Simulation summary

In the lab, unstrained MgB2 (P6/mmm) shows a = 3.087, c = 3.521 Å (polycrystal, 298 K, sintered 660 C 12 h then 1100 C 0.5 h, XRD Rietveld refinement) and a density of 2.57 g/cm³. Within r²SCAN, AlB2-type MgB2 (P6/mmm) (-3% uniaxial strain along [11-20]) is found to have a unit-cell edge length c of 3.527 Å, a ρ of 2.720 g/cm3, an average distance from each atom to its closest neighbor of 1.987 Å, a minimum first-shell coordination distance d_min of Mg of 2.467 Å, a maximum first-shell Mg–neighbour separation r_max of 2.519 Å and an average lateral strain of 0.447 %.